Computed values

α-antimony telluride; r2SCAN with spin-orbit coupling; E_inv (r2SCAN, negative for inverted bands): -0.05 eV
ZnScGaO₄ in P2/m, No. 10; DFT (r2SCAN); ΔEf: -2.6 eV per atom
NaCaYMoO₆ in P2₁, No. 4; DFT (r2SCAN); mass per unit volume: 4.50 g/cc; E_compound − E_competing phases: 34 meV/atom; crystal binding energy relative to isolated atoms: 5.86 eV per atom
ordered In₀.₈₇₅Al₀.₁₂₅As in F-43m, No. 216; DFT (r2SCAN); mass per unit volume: 5.35 g/cc; E_compound − E_competing phases: 10 meV/atom; crystal binding energy relative to isolated atoms: 3.12 eV per atom
alpha-manganese dioxide; hybrid DFT (HSE06) (remark: with a line 98% as strong at 536 cm⁻¹); frequency of the most intense IR-active phonon with the HSE06 hybrid functional: 488 cm⁻¹
SmMoO₄F in P2₁/c, No. 14; DFT (r2SCAN) (remark: with a line 99% as strong at 324 cm⁻¹); position of the strongest Raman peak between 120 and 400 cm⁻¹: 353 cm⁻¹
La₆PrTe₈ in Fm-3m, No. 225; r2SCAN+rVV10 (remark: 4f moments left out); net spin moment: 0.0 μB per atom
AgInSiS₄ in I-4, No. 82; hybrid DFT (HSE06); minimum vertical separation between the two lowest conduction bands near the CBM (HSE06, up to 5 eV): 1.47 eV
ditantalum boride (Ta₂B) in I4/mcm, No. 140; DFT (r2SCAN); spectral bandwidth of optical hyperbolicity: 0.00 eV; metric chroma (C*): 2; lightness in CIE L*a*b* colour space: 76; a* (+ red, − green): 1; b* value: -1; plasma energy (minimum over polarisation directions): 3.72 eV
V₃Ni₇ in C2/m, No. 12; DFT (r2SCAN); modulus of elasticity in shear: 101 GPa; Young's modulus E: 264 GPa
bismuth nickel manganese oxide (Bi₂NiMnO₆) in P2₁/c, No. 14; r2SCAN+rVV10; V/N: 11 Å³ per atom
Sc3SiS2 in Immm, (105) surface; DFT (r2SCAN); work function φ: 3.2 eV
RbGd₂CuS₄ in Cmcm, No. 63; Boltzmann equation in the hybrid HSE06; ratio of coherences' conductivity κC to total lattice thermal conductivity at 300 K (Boltzmann equation, HSE06): 5.76 %; mean ratio of phonon linewidth to phonon frequency at 300 K from the Boltzmann equation with HSE06 force constants: 2.17 %
SrInBi in Pnma, No. 62; DFT (r2SCAN); spectral bandwidth of optical hyperbolicity: 0.00 eV; metric chroma (C*): 3; lightness in CIE L*a*b* colour space: 75; a* (+ red, − green): -3; b* value: -1; solar absorption efficiency of a flat surface: 55 %
CuHg₂AlTe₄ in I-42m, No. 121; hybrid DFT (HSE06); calculated direct band gap: 0.96 eV; bandgap calculated with spin–orbit coupling (SOC): 0.70 eV; mass per unit volume: 6.65 g/cc; E_compound − E_competing phases: 10 meV/atom
ordered Cd₀.₅Zn₀.₅Te in P-4m2, No. 115; r2SCAN+rVV10; highest principal lattice thermal conductivity (LTC) at 300 K from an r2SCAN phonon BTE calculation: 5.93 W m-1 K-1
BiInSe in Pnma, No. 62; G0W0 from r2SCAN, with spin-orbit coupling where it matters, at 300 K; G0W0 electron density-of-states effective mass: 0.22 m0
Sc₃Mg₁₃ in Amm2, No. 38; DFT (r2SCAN); net spin moment: 0.0 μB per atom
antiperovskite La₃InO; DFT-PBEsol; intrinsic resistivity at 300 K: 22 uOhm cm
Zn₂GeS₄ in I-4, No. 82; DFT (r2SCAN); ΔEf: -0.7 eV per atom
Bi₂Mg₄O₉ in P-3c1, No. 165; DFT (r2SCAN); modulus of elasticity in shear: 77 GPa; Young's modulus E: 195 GPa
NaCa₃MgFeSi₄O₁₄ in P1, No. 1; r2SCAN+U; lowest zone-center optical phonon frequency: 64 cm⁻¹
TlV5Se8 in Cm; DFT (r2SCAN) (remark: the magnetic order is undecided); net spin moment: 0.7 μB per atom
V₅Ru₂Os(105) surface in I4/mmm, No. 139; r2SCAN+rVV10; surface energy σ: 3.6 J/m²